Simulation summary

Calculations on the gas-phase protolysis MoCp(CO)2(NO) + HI → MoI(CO)2(NO) + CpH with r²SCAN-D4//ωB97X-D3(BJ) (remark: the same calculation in ωB97M-V missed its lab check on transition metals' reaction enthalpies) yield a ΔrH(298 K) of 85.9 kJ/mol. With r²SCAN with semicore states, we obtain for an In atom (bonded to 5 O at 2.06 to 2.19 Å) in amorphous In-Zn-O with In:Zn = 1:2 (defect-free, melt-quenched sample 2) (remark: such values missed their lab check, which had only other elements; a learned potential made the glass) a C_Q(¹¹⁵In) of 157 MHz. With ωB97M-V//ωB97X-D3(BJ), we obtain for the gas-phase dissociation B(CH2tBu)Cl2⁺ → BCl2⁺ + CH2tBu (remark: not checked against measurements) a 0 K dissociation energy of 1.82 eV. Calculations on the gas-phase reaction TiCpEt3 → TiCpHEt2 + C2H4 with CCSD(T)//PBE0-D3(BJ) (remark: not checked against measurements) yield a one-step activation enthalpy at 298 K of 123.9 kJ/mol.